Computed values

Ge(110) with a single fluorine atom chemisorbed on each first-layer germanium atom, etch step (*Ge)(*GeF)2GeF + HCl(g) → (*Ge)(*GeF)GeClF + *GeHF (HCl breaking the Ge-Ge chain bond), 1.36 nm² cell / r2SCAN+rVV10 / length of the newly formed Ge–Cl bond in the product 2.13 Å / length of the newly formed Ge–H bond in the product 1.53 Å